Crystal, Symmetry, Theory, DOS at the Fermi level [per eV per atom]
monoclinic FePt2Cu2, C2/m, r2SCAN, 0.40